Q: What does r²SCAN+U give for AuCoO<sub>2</sub> (P6<sub>3</sub>/mmc)?
A: The bulk elastic modulus is 213 GPa.

Q: What does hybrid DFT (HSE06) give for Ba3Sr2(O2)4F2 (C2/m)?
A: The calculated band gap E<sub>g</sub> is 4.09 eV.